Computed values

crystal & symmetry & functional & result \\
\hline
ScZr$_{2}$Ni$_{4}$Ge$_{2}$Si$_{2}$ & #71 & r2SCAN & mean Bader effective charge Q$_{B}$ of Sc 1.53 e; mean Bader effective charge Q$_{B}$ of Zr 1.64 e; mean Bader effective charge Q$_{B}$ of Ni -0.54 e; mean Bader effective charge Q$_{B}$ of Ge -1.10 e; mean Bader effective charge Q$_{B}$ of Si -0.22 e \\
ZrNb$_{2}$W & #123 & r2SCAN & Zr-4d N(E$_{F}$) per eV per Zr atom 1.16; Nb-4d N(E$_{F}$) per eV per Nb atom 1.30; W-5d N(E$_{F}$) per eV per W atom 0.90 \\